{"compound": "C26H16Se2", "space_group": "P21/c", "method": "rVV10", "remark": "doubtful", "electron effective mass [electron masses]": 1.44}